compound, space group, functional, remark, result
Ba2Ag3GaGe4, P-4m2, r2SCAN meta-GGA, -, average volume per atom 23.0 A^3/atom
ScMnRuSi2, "I-4m2, tetragonal", r2SCAN meta-GGA, -, real permittivity ε′ at 633 nm 1.3; imaginary part of the dielectric function at 633 nm 22
WCrIr6, "P-6m2, hexagonal", r2SCAN meta-GGA, -, K0 345 GPa
Yb2RhOsO6, C2/m, r2SCAN meta-GGA, -, calculated band-gap energy (incl. SOC) 0.00 eV
Ba5H(BO3)3, "C2221, orthorhombic", r2SCAN meta-GGA, -, Ba 5p orbital occupancy per atom 5.9; centroid of the occupied Ba 5p PDOS (E_VBM = 0) -10.83 eV; H 1s orbital occupancy per atom 1.7; centroid of the occupied H 1s PDOS (E_VBM = 0) -0.26 eV; B 2p orbital occupancy per atom 1.1; centroid of the occupied B 2p PDOS (E_VBM = 0) -3.85 eV
NaAg(NO2)2, "Fdd2, orthorhombic", r2SCAN meta-GGA, -, principal EFG component Vzz at the Na site 0.35 ×10²¹ V/m²; η of the EFG at Na 0.12; magnitude of CQ(Na) 0.877 MHz; highest-frequency Na NQR line 0.439 MHz; principal EFG component Vzz at the Ag site -14.2 ×10²¹ V/m²; η of the EFG at Ag 0.38
CuPdP2O7, C2/c, r2SCAN shifted to the HSE06 gap, -, n(589 nm) nearly ⊥ ab 1.83; refractive index along the b axis at 589 nm 1.84; refractive index at 589 nm in a direction 7° from the a axis 1.93
Sr2CuGe, "P21/m, monoclinic", r2SCAN meta-GGA, -, elastic shear modulus 19.2 GPa; modulus of elasticity in tension 47.3 GPa; Poisson ratio (ν) 0.24; ρ 4.43 g/cm3; bulk modulus B 26.7 GPa; elastic anisotropy index Aᵁ 1.4
C36 ScFe2, "P63/mmc, hexagonal", r2SCAN meta-GGA, -, formation enthalpy -0.16 eV per atom
HfCuZn2, "Cmcm, orthorhombic", r2SCAN meta-GGA, -, Cu–Zn nearest-neighbor distance 2.42 Å; Hf–Cu nearest-neighbor distance 2.82 Å
Zr2Ni3As3, Pnma, r2SCAN meta-GGA, -, resistivity–mean free path product along the worst axis 28.6 ×10⁻¹⁶ Ω m²
Ba2MgScSe5, "Cmc21, orthorhombic", r2SCAN+rVV10, -, plasma energy ħω_p 1.39 eV; rms Fermi velocity ⟨v_F²⟩^(1/2) 1.73 ×10⁵ m/s; λ × ρ0 47.0 ×10⁻¹⁶ Ω m²; smallest principal plasma frequency 1.09 eV; maximum plasma frequency 1.67 eV; product of bulk resistivity and mean free path (ρ0λ) along the optimal axis 33.3 ×10⁻¹⁶ Ω m²
PbPaBr6, "R-3, rhombohedral", r2SCAN+rVV10, -, Pa–Br nearest-neighbor distance 2.80 Å; Pb–Br nearest-neighbor distance 3.02 Å
Rb3BiNp2Te6, "C2/m, monoclinic", r2SCAN+rVV10, -, energy above the convex hull 6 meV/atom; cohesive energy Ec 3.68 eV per atom; ρ 6.09 g/cm3; ΔHf (incl. SOC) -1.130 eV per atom
K3Nd2AcTe6, "C2/m, monoclinic", r2SCAN+rVV10 shifted to the HSE06 gap, 4f levels left out, "calculated absorption edge offset above Eg 0.62 eV; direct absorption onset at α = 10 μm⁻¹ 2.86 eV; direct-transition absorption coefficient α(589 nm) 0.00 per μm; ideal solar cell efficiency η (thickness L = 0.5 μm, direct absorption) 6.6 %"
Cu2Au2Sn, "P4/mbm, tetragonal", r2SCAN meta-GGA, -, Cu–Au nearest-neighbor distance 2.63 Å; Au–Sn nearest-neighbor distance 2.87 Å